First-principles data

When PdNi2Ga (P4/mmm) (+1.6% biaxial strain in the (110) plane, other dimensions held) is calculated with r2SCAN (remark: without LO-TO splitting), the ω_max(Γ) is 245 1/cm.